Task: estimate the PBEsol on rescaled r²SCAN geometries (VASP) result for Hg substituting for Cd at the I2 intrinsic stacking fault on (0001) in cadmium selenide (CdSe) (space group #186) (charge 0) (remark: not checked against measurements).
Answer: E<sub>seg</sub> at the site nearest the fault plane, negative for binding -0.009 eV

Task: estimate the r2SCAN result for Zr substituting for Pt at the unstable stacking fault for 1/6[11-2] slip on (111) in Pt (space group #225) (remark: not checked against measurements).
Answer: E<sub>seg</sub> at the site nearest the fault plane, negative for binding -0.136 eV, ΔE<sub>seg</sub> (most favorable site near the fault, negative = segregation favored) -0.153 eV and change in fault energy per 1% of sites, estimated for a dilute random solid solution -12.1 mJ/m²

Task: estimate the r2SCAN result for F_i at the I2 fault lying in the (0001) plane in Hf (space group #194) (remark: not checked against measurements).
Answer: segregation energy at the lowest-energy site in the fault (negative = bound) -0.161 eV